Simulation summary

r2SCAN meta-GGA gives orthorhombic Lu2BaO4 [Pnma] a r2SCAN high-frequency relative permittivity of 4.10.
r²SCAN+rVV10 predicts that rhombohedral GaS [R-3m] has a G of 23 GPa and a Young's modulus of 57 GPa.
DFT (PBEsol) predicts that Ba2Pd [Pnma] has a net magnetization of 0.00 Bohr magnetons per atom.
Boltzmann equation in r²SCAN, with O's mass set to 64 predicts that BaAuO2 [C2/m] (temperature: 300, mass of: O, mass: 64.0) has a share of κ_lat due to interband phonon tunnelling at room temperature (r2SCAN, Boltzmann equation, mass substitution on one element) of 7.78 %, a r2SCAN BTE 4ph share of heat-carrying phonon scattering at room temperature with mass substitution on one element of 10.4 %, a phonon MFP at 50% κL accumulation at room temperature from the r2SCAN BTE with the atomic mass of one element modified of 8.9 nm, a BTE-calculated LTC along the a axis at room temperature using r2SCAN with one element assigned a different mass of 3.54 W/(m K), a b-direction κph at room temperature from the Peierls–Boltzmann equation at the r²SCAN level, with one element assigned a different atomic mass of 1.79 W/(m K) and a c-axis lattice thermal conductivity at room temperature from the Boltzmann transport equation in r2SCAN with the atomic mass of one element altered of 1.97 W/(m K).
r2SCAN meta-GGA predicts that an inverse trirutile Cr2TeO6(110) slab has a specific surface energy of 1.25 J/m^2.
r2SCAN meta-GGA predicts that orthorhombic PtSi2 [Pnnm] has a G of 80 GPa and a Young's modulus of 205 GPa.
r²SCAN, with a core hole gives tetragonal Ga2Co4FeV [I41/amd] a mean Co 2p3/2 core-level binding energy from core-hole calculations of 778.43 eV and a maximum Co 2p3/2 BE difference between sites of 0.00 eV.
OFR2 predicts that Fe2C [Pnnm] has an atomic volume of 9.3 Å^3/atom.
r²SCAN+U with independent particles and r²SCAN+U's gap, where absorption reaches 1 per μm predicts that monoclinic CoCu2B2O6 [P21/c] has an E(α = 1 μm⁻¹) of 1.93 eV.
HSE06 hybrid DFT predicts that Ge3Te4 [P1] has a computed energy band gap of 0.00 eV.
r²SCAN+rVV10, harmonic predicts that tetragonal Al2BiSe4 [P4/nnc] has a lowest cell-doubling phonon frequency (r2SCAN, negative if imaginary) of 24 cm-1, a highest zone-centre mode frequency from r²SCAN, neglecting LO–TO splitting of 449 cm-1, a lowest optical phonon frequency ω_opt(Γ) in r2SCAN (< 0 if imaginary) of 34 cm-1, a mode-averaged phonon frequency ω_avg from the r2SCAN meta-GGA of 181 cm-1, a zero-point energy (r2SCAN) of 33.7 meV/atom and an upper-to-lower edge frequency ratio of the lowest phonon band gap from dispersion-corrected r2SCAN (1 if no gap) of 1.378.
PET-OMat, anharmonic (SCPH), on a structure that the potential relaxed and DFT didn't gives monoclinic Ti2In2O7 [C2/m] (temperature: 300) a static frequency of the softest supercell mode at room temperature from SCPH with an MLIP of 57 cm-1, a static ω of the softest cell-doubling phonon (T = 300 K, SCPH, ML potential) of 57 cm-1, a σ^A (300 K, SCPH, MLIP, incl. zero-point motion) of 0.226, a vibrational free energy at room temperature from SCPH with a machine-learned potential of 35.7 meV/atom, a temperature above which the structure is dynamically stable by SCPH with a machine-learning interatomic potential of 0.0 K and a σ^A (300 K, SCPH, MLIP, no zero-point motion) of 0.22.
r2SCAN meta-GGA gives the (131) surface of TaNb2C3 [C2/m] a work function Φ of 3.61 eV.
r²SCAN+rVV10 gives orthorhombic MgSiAsP [I212121] a mass per unit volume of 3.00 g/cm^3, a decomposition energy (negative if stable) of 4 meV/atom and a cohesive energy of 3.77 eV/atom.
r2SCAN meta-GGA gives monoclinic RbSH [P21/m] a G of 6 GPa and a Young's modulus of 15 GPa.
r²SCAN+DMFT at 600 K with a fixed double counting predicts that DyTcFe [Imma] (remark: 4f levels left out) has a DMFT-calculated visible light transmission (VLT) through a 10 nm metal layer of 19 %, an Eg from paramagnetic DMFT optics of 0.0 eV, a ∫σ_DMFT(ω)dω/∫σ_band(ω)dω for ħω below 0.5 eV of 97 %, an α_DMFT(λ = 5000 nm) of 33.8 per μm, a 5000 nm optical reflectivity within DMFT of 87 % and a share of incident solar energy absorbed by a flat surface in DMFT of 33.5 %.
r²SCAN+U gives tetragonal VFeMg30O32 [P4/mmm] a mass per unit volume of 3.74 g/cm^3 and a decomposition energy (negative if stable) of 15 meV/atom.
r2SCAN meta-GGA gives Co4GaGe3 [R3] a net magnetization of 0.38 Bohr magnetons per atom.
r²SCAN+rVV10 predicts that monoclinic Ta3BiO9 [P21/m] has a G of 85 GPa and a Young's modulus of 211 GPa.
Boltzmann equation in r²SCAN, with Ca's mass set to 10 gives CaAl2O4 [P21/m] (temperature: 300, mass of: Ca, mass: 10.0) a Tr(κph)/3 at room temperature from the phonon Boltzmann equation at the r2SCAN level, with one atomic species assigned a different mass of 25.66 W/(m K), a maximum directional κL at room temperature from the r2SCAN phonon Boltzmann transport equation with one element's mass modified of 38.73 W/(m K), a r2SCAN BTE phonon thermal conductivity κph in the direction of poorest heat conduction at room temperature, with one element assigned a different mass of 15.29 W/(m K), a ratio of maximum to minimum directional lattice thermal conductivity at room temperature from the Boltzmann transport equation with r2SCAN and an altered atomic mass for one element of 2.53, a r2SCAN BTE isotope-pure κph at room temperature, averaged over directions, with one element assigned a different mass of 25.75 W/(m K) and an average frequency-normalised phonon broadening at room temperature from Boltzmann transport in r2SCAN with a modified mass for one element of 0.81 %.
r²SCAN+rVV10 predicts that a monoclinic Ga2CaO4(10-1) slab [P21] has an IP of 6.78 eV.
r²SCAN+rVV10 gives tetragonal Nb3Te2 [I4/mmm] a G of 33 GPa and a Young's modulus of 84 GPa.
HSE06 hybrid DFT gives orthorhombic Li2Ge2O5 [Ccc2] a computed Eg^dir of 5.50 eV, a computed SOC-corrected band gap of 5.35 eV, a mass per unit volume of 3.49 g/cm^3 and a decomposition energy (negative if stable) of -1 meV/atom.
r2SCAN meta-GGA predicts that Nb5Si3 [I4/mcm] has a G of 113 GPa and a Young's modulus of 285 GPa. In the lab, it shows a Young's modulus of 330 GPa.